DFT results

Within HSE06 with spin–orbit coupling, positive charge carriers (holes) in F6KRb2Rh (space group Fm-3m, #225) (remark: The holes are so heavy that they may hop rather than move in bands, which the calculation assumes) is found to have a Seebeck coefficient at 300 K (doping 1e+18 per cm³) of 820 μV/K, a Seebeck coefficient at 300 K (doping 1e+19 per cm³) of 621 μV/K, a Seebeck coefficient at 300 K (doping 1e+20 per cm³) of 422 μV/K and a Seebeck coefficient at 300 K (doping 1e+21 per cm³) of 218 μV/K. Electrons in Sr6Se5S (space group C2/m) was studied in HSE06 with spin–orbit coupling, where its Seebeck coefficient at 300 K (doping 1e+18 per cm³) equals -488 μV/K, its Seebeck coefficient at 300 K (doping 1e+19 per cm³) equals -292 μV/K, its Seebeck coefficient at 300 K (doping 1e+20 per cm³) equals -118 μV/K and its Seebeck coefficient at 300 K (doping 1e+21 per cm³) equals -27 μV/K. Positive charge carriers (holes) in Ba2Bi2O5 (space group P21/c, #14) was studied in r2SCAN with spin–orbit coupling, where its Seebeck coefficient at 300 K (doping 1e+18 per cm³) equals 580 μV/K, its Seebeck coefficient at 300 K (doping 1e+19 per cm³) equals 384 μV/K, its Seebeck coefficient at 300 K (doping 1e+20 per cm³) equals 205 μV/K and its Seebeck coefficient at 300 K (doping 1e+21 per cm³) equals 88 μV/K. Positive charge carriers (holes) in S4Se2W3 (space group P3m1, #156) was studied in r2SCAN with spin–orbit coupling (remark: The undoped crystal's own electrons and holes change the coefficient by 10 μV/K or more up to 10¹⁹ per cm³ at 900 K, and the second set's often at heavier doping and lower temperature too. Those values hang on the gap, and on giving electrons and holes the same relaxation time. r2SCAN usually makes a gap too narrow. HSE06 gives these bands a gap of 1.06 eV), where its Seebeck coefficient at 300 K (doping 1e+18 per cm³) equals 440 μV/K, its Seebeck coefficient at 300 K (doping 1e+19 per cm³) equals 242 μV/K, its Seebeck coefficient at 300 K (doping 1e+20 per cm³) equals 67 μV/K and its Seebeck coefficient at 300 K (doping 1e+21 per cm³) equals 32 μV/K. N-type conduction in GeHgS (space group P3m1, #156) was studied in r2SCAN with spin–orbit coupling (remark: The undoped crystal's own electrons and holes change the coefficient by 10 μV/K or more up to 10¹⁹ per cm³ at 900 K, and the second set's often at heavier doping and lower temperature too. Those values hang on the gap, and on giving electrons and holes the same relaxation time. r2SCAN usually makes a gap too narrow. HSE06 gives these bands a gap of 0.94 eV), where its Seebeck coefficient at 300 K (doping 1e+18 per cm³) equals -433 μV/K, its Seebeck coefficient at 300 K (doping 1e+19 per cm³) equals -240 μV/K, its Seebeck coefficient at 300 K (doping 1e+20 per cm³) equals -83 μV/K and its Seebeck coefficient at 300 K (doping 1e+21 per cm³) equals -28 μV/K. Within HSE06 with spin–orbit coupling, n-type conduction in LaMoN3 (space group R3c, #161) is found to have a Seebeck coefficient at 300 K (doping 1e+18 per cm³) of -618 μV/K, a Seebeck coefficient at 300 K (doping 1e+19 per cm³) of -421 μV/K, a Seebeck coefficient at 300 K (doping 1e+20 per cm³) of -231 μV/K and a Seebeck coefficient at 300 K (doping 1e+21 per cm³) of -81 μV/K. Positive charge carriers (holes) in T2-Al2C2Mg (space group P-3m1, #164) was studied in r2SCAN with spin–orbit coupling, where its Seebeck coefficient at 300 K (doping 1e+18 per cm³) equals 608 μV/K, its Seebeck coefficient at 300 K (doping 1e+19 per cm³) equals 410 μV/K, its Seebeck coefficient at 300 K (doping 1e+20 per cm³) equals 212 μV/K and its Seebeck coefficient at 300 K (doping 1e+21 per cm³) equals 43 μV/K. Within HSE06 with spin–orbit coupling, positive charge carriers (holes) in BBrMg2N2 (space group C2/c, #15) is found to have a Seebeck coefficient at 300 K (doping 1e+18 per cm³) of 658 μV/K, a Seebeck coefficient at 300 K (doping 1e+19 per cm³) of 461 μV/K, a Seebeck coefficient at 300 K (doping 1e+20 per cm³) of 267 μV/K and a Seebeck coefficient at 300 K (doping 1e+21 per cm³) of 101 μV/K.